Formula  Symmetry  Functional  Lowest optical phonon frequency at Γ (imaginary shown as negative) [cm⁻¹]
Hf2PdPtGe2  Pmc21  MACE-MPA-0 (machine-learned potential)  66.84
orthorhombic Y-Ag-Al compound YAgAl  Pnma  GGA-PBEsol  69.36
ZrTiCu  Cmmm  PET-OMat-S (machine-learned potential)  68.53
monoclinic copper bismuth oxide CuBi<sub>3</sub>O<sub>6</sub>  P2/m  MACE-MPA-0 (machine-learned potential)  49.86
tetragonal zirconium gallium boride Zr<sub>4</sub>GaB  P4/mcc  PET-OMAD-S (machine-learned potential)  -131.2
V7Cr  I4/mmm  MACE-MPA-0 (machine-learned potential)  156.4
Ta4Ir5As5  I-4  MACE-MPA-0+D3(BJ) (machine-learned potential)  54.17
PbNb6O16  Amm2  MACE-MPA-0 (machine-learned potential)  -243.7
rhombohedral titanium gold carbide Ti<sub>2</sub>Au<sub>2</sub>C  R-3m  MACE-MPA-0 (machine-learned potential)  41.42
tetragonal titanium zinc platinum phosphide TiZnPt<sub>10</sub>P<sub>2</sub>  I4/mmm  PET-MAD-S 1.6 (machine-learned potential)  57.75
tetragonal Ba-Ca-Pb compound BaCaPb  P4/nmm  HSE06 hybrid DFT  46.55
tetragonal Ru-Co-Cu-Al compound RuCoCuAl  P4mm  MACE-MPA-0 (machine-learned potential)  157.2